Computed values

orthorhombic Sb2Se3 (space group Pnma), Be at the Sb position, at the 4c position, 6 × Se at ⟨d⟩ = 2.95 Å / HSE06 / nearest-neighbour Be–Se distance, charge state +1 2.20 Å / displacement of Be from the lattice site in charge state +1 0.80 Å / nearest-neighbour Be–Se distance, charge state -1 2.14 Å / displacement of Be from the lattice site in charge state -1 1.19 Å